Calculated properties

Q: What does HSE06 give for Ra2HfO4 [No. 14]?
A: The volume is 21 Å³/atom.